First-principles data

Compound & Symmetry & System & Method & Result \\
\hline
CaB2Se4 & Cccm & - & HSE06 & calculated band gap 2.4 eV \\
monoclinic RbLiZnS₂ & C2/c, No. 15 & (100)-plane biaxial strain: +1.5% & r²SCAN+D4 & mean electronic relative permittivity 4.001; long-wavelength refractive index (mean over directions) 2.000 \\